Computed values

HSE06 gives an O vacancy with added NH near the interface of amorphous HfO2 on amorphous In2O3 (distance from interface 1 into the amorphous In2O3: 6.5 Å) (remark: one site in one model; a lower structure may be missing; the passivant doesn't stay bonded at the defect; not checked against measurements) a NH binding energy (positive = bound) vs. the free radical, charge state +2 before and after of 2.59 eV, a BE w.r.t. free NH radical (E_F at amorphous In2O3 VB maximum, positive = bound) of 2.59 eV and a binding energy of NH relative to the free radical (Fermi energy at the centre of the band gap of amorphous In2O3, positive if favourable) of 2.59 eV. r2SCAN predicts that an O vacancy–NH complex near the amorphous SiO2/amorphous InGaZnO4 interface (model 2) (distance from interface 1 into the amorphous SiO2: 0.4 Å) (remark: one site in one model; includes a wider rearrangement of the stack; not checked against measurements) has a NH binding energy (positive = bound) vs. the free radical, charge state 0 before and after of 5.00 eV, a BE w.r.t. free NH radical (E_F at amorphous InGaZnO4 VB maximum, positive = bound) of 3.51 eV, a binding energy of NH relative to the free radical (Fermi energy at the centre of the band gap of amorphous InGaZnO4, positive if favourable) of 5.00 eV and a binding energy relative to an isolated NH radical (positive if bound) with the Fermi level at the conduction band minimum of amorphous InGaZnO4 of 5.00 eV. HSE06 gives an O vacancy with added NH near the interface of amorphous Al2O3 on amorphous InGaZnO4 (distance from interface 2 into the amorphous InGaZnO4: 0.7 Å) (remark: one site in one model; a lower structure may be missing; the passivant doesn't stay bonded at the defect; includes a wider rearrangement of the stack; an unsure charge correction; not checked against measurements) a BE w.r.t. free NH radical (E_F at amorphous InGaZnO4 VB maximum, positive = bound) of 3.66 eV.